Computed values

Crystal & Space group & Theory & Result \\
\hline
iridium nickel tin germanide Ir7NiSnGe3 & Cm & r²SCAN & density 16.50 g/cm^3; ⟨dNN⟩ 2.524 Å; unit cell dimension a 12.35 Å; b lattice parameter 3.863 Å; cell length c 8.584 Å; angle β between the conventional lattice vectors a and c 121.1 deg \\
In2Te4S & C2/m & HSE06+D3 & density 5.590 g/cm^3; ⟨dNN⟩ 2.757 Å; unit cell dimension a 13.69 Å; b lattice parameter 4.123 Å; cell length c 9.764 Å; angle β between the conventional lattice vectors a and c 123.6 deg \\
intermetallic VCrRu2 & P4/mmm & PBEsol & density 9.750 g/cm^3; ⟨dNN⟩ 2.565 Å; average nearest-neighbor distance around V (CN = 8) 2.565 Å; average nearest-neighbor distance around Cr (CN = 8) 2.565 Å \\
CoNi3Ag2Al6 & I4mm & r²SCAN & density 6.455 g/cm^3; ⟨dNN⟩ 2.514 Å; unit cell dimension a 4.050 Å; cell length c 19.22 Å; average nearest-neighbor distance around Co (CN = 8) 2.464 Å; average nearest-neighbor distance around Ni (CN = 8) 2.473 Å \\
Ti2MnSe3S3 & Cm & r²SCAN+rVV10 & density 4.377 g/cm^3; ⟨dNN⟩ 2.416 Å; unit cell dimension a 13.22 Å; b lattice parameter 3.469 Å; cell length c 8.408 Å; angle β between the conventional lattice vectors a and c 107.9 deg \\
Zr8Au4ZnHg3 & Immm & PBEsol & density 11.72 g/cm^3; ⟨dNN⟩ 2.963 Å; unit cell dimension a 6.109 Å; b lattice parameter 8.359 Å; cell length c 12.12 Å; average nearest-neighbor distance around Zn (CN = 12) 2.978 Å \\
ZrCl2I2 & C2/c & HSE06+D3 & density 3.727 g/cm^3; ⟨dNN⟩ 2.542 Å; unit cell dimension a 13.33 Å; b lattice parameter 7.899 Å; cell length c 7.039 Å; angle β between the conventional lattice vectors a and c 90.09 deg \\
gold tin bismuth antimonide Au6Sn2BiSb3 & Amm2 & r²SCAN & density 11.67 g/cm^3; ⟨dNN⟩ 2.815 Å; unit cell dimension a 5.706 Å; b lattice parameter 5.707 Å; cell length c 17.42 Å; average nearest-neighbor distance around Sb (CN = 6) 2.858 Å \\
intermetallic In4Fe3RuGa4 & Imm2 & PBEsol & density 8.642 g/cm^3; ⟨dNN⟩ 2.476 Å; unit cell dimension a 4.324 Å; b lattice parameter 9.177 Å; cell length c 9.749 Å; average nearest-neighbor distance around Ru (CN = 14) 2.923 Å \\
intermetallic Zr8Cr2FePt & C222 & PBEsol & density 7.942 g/cm^3; ⟨dNN⟩ 2.698 Å; unit cell dimension a 5.577 Å; b lattice parameter 9.056 Å; cell length c 8.982 Å; average nearest-neighbor distance around Fe (CN = 10) 2.710 Å \\
Fe5SbAs3 & Imm2 & r²SCAN & density 7.435 g/cm^3; ⟨dNN⟩ 2.492 Å; unit cell dimension a 3.921 Å; b lattice parameter 10.04 Å; cell length c 7.103 Å; average nearest-neighbor distance around Sb (CN = 7) 2.681 Å \\
SnGe5Se12 & C2 & PBEsol & density 4.480 g/cm^3; ⟨dNN⟩ 2.383 Å; unit cell dimension a 12.36 Å; b lattice parameter 7.154 Å; cell length c 13.46 Å; angle β between the conventional lattice vectors a and c 117.0 deg \\
BaCa2Ni3Sn3Ge6 & Fmm2 & r²SCAN & density 6.330 g/cm^3; ⟨dNN⟩ 2.602 Å; unit cell dimension a 6.397 Å; b lattice parameter 19.09 Å; cell length c 10.19 Å; average nearest-neighbor distance around Ba (CN = 17) 3.455 Å \\
hafnium zirconium titanium oxide Hf4Zr3TiO4 & Cm & r²SCAN & density 10.04 g/cm^3; ⟨dNN⟩ 2.266 Å; unit cell dimension a 10.26 Å; b lattice parameter 6.394 Å; cell length c 7.549 Å; angle β between the conventional lattice vectors a and c 132.7 deg \\
Hf2AuSi2 & P4/mbm & r²SCAN & density 12.07 g/cm^3; ⟨dNN⟩ 2.523 Å; unit cell dimension a 6.605 Å; cell length c 3.850 Å; average nearest-neighbor distance around Au (CN = 4) 2.616 Å \\
Al3B3N3SbP2 & P31m & r²SCAN & density 3.804 g/cm^3; ⟨dNN⟩ 1.801 Å; unit cell dimension a 5.599 Å; cell length c 5.452 Å; average nearest-neighbor distance around P (CN = 3) 1.947 Å; average nearest-neighbor distance around Sb (CN = 3) 2.265 Å \\
hafnium titanium selenide HfTiSe4 & P2/m & r²SCAN+D3(BJ) & density 6.392 g/cm^3; ⟨dNN⟩ 2.585 Å; average nearest-neighbor distance around Hf (CN = 6) 2.642 Å; average nearest-neighbor distance around Ti (CN = 6) 2.573 Å \\
Cd3HgSe2S2 & Amm2 & r²SCAN & density 5.773 g/cm^3; ⟨dNN⟩ 2.585 Å; unit cell dimension a 4.264 Å; b lattice parameter 8.521 Å; cell length c 12.03 Å; average nearest-neighbor distance around S (CN = 4) 2.568 Å \\
HfTi2TaS2Te5Se & Pm & r²SCAN+D3(BJ) & density 6.627 g/cm^3; ⟨dNN⟩ 2.603 Å; unit cell dimension a 9.013 Å; b lattice parameter 3.642 Å; cell length c 9.442 Å; angle β between the conventional lattice vectors a and c 92.07 deg \\
AgRa2ReS5O & I4mm & r²SCAN & density 6.596 g/cm^3; ⟨dNN⟩ 2.464 Å; unit cell dimension a 6.931 Å; cell length c 9.667 Å; mean nearest-neighbour (NN) separation for oxygen 1.804 Å; mean nearest-neighbour (NN) separation for sulfur 2.342 Å \\
intermetallic HfTa5Ag2 & P-4m2 & r²SCAN & density 14.87 g/cm^3; ⟨dNN⟩ 2.694 Å; unit cell dimension a 5.237 Å; cell length c 5.290 Å; average nearest-neighbor distance around Ta (CN = 14) 3.053 Å; average nearest-neighbor distance around Hf (CN = 14) 3.064 Å \\
ZrSc7Si & Fmm2 & r²SCAN & density 3.547 g/cm^3; ⟨dNN⟩ 3.056 Å; unit cell dimension a 4.218 Å; b lattice parameter 14.02 Å; cell length c 13.75 Å; average nearest-neighbor distance around Sc (CN = 12) 3.200 Å \\
intermetallic Ni2In5Au3Ag2 & Imm2 & r²SCAN & density 11.34 g/cm^3; ⟨dNN⟩ 2.802 Å; unit cell dimension a 4.163 Å; b lattice parameter 4.187 Å; cell length c 25.17 Å; average nearest-neighbor distance around Au (CN = 12) 2.963 Å \\
Lu3Te2SeH3 & R32 & r²SCAN & density 9.086 g/cm^3; ⟨dNN⟩ 2.450 Å; unit cell dimension a 6.702 Å; cell length c 12.15 Å; average nearest-neighbor distance around Te (CN = 12) 3.021 Å; average nearest-neighbor distance around Se (CN = 12) 3.005 Å \\